First-principles data

Formula  Symmetry  Method  Density of states at the Fermi energy [per eV per atom]
Mo3Ta3B4  #38  r2SCAN  0.34
In2RuLa4  #11  r2SCAN  0.71
Zn4AuRh  #71  r2SCAN  0.23
AuPd3Te6  #146  r2SCAN+rVV10  0.51
ZnRh3Ca2Ge4  #115  r2SCAN  0.57
Bi4Ni2Mg  #63  r2SCAN+rVV10  0.41
Ca2GaSi  P21/m  r2SCAN  0.37
SnIn4Sr  #191  r2SCAN  0.38
Ti2CrTe6  #12  r2SCAN+rVV10  0.25
La2Cu4Zn3In  P-4m2  r2SCAN  0.60
Nb3Si2  #127  r2SCAN  0.66
MgCoSi  Pnma  r2SCAN  0.53
ZrHf2Sc3  #11  r2SCAN  1.34
CaCuSb2  P4/nmm  r2SCAN  0.40
Y2Cu2Ag  Cmmm  r2SCAN  0.67
Zr2Ce5O12  #12  r2SCAN+U  0.84